DFT results

S6Sc2Ta in R-3, (11-23) face by r2SCAN+D4 → work function 6.42 eV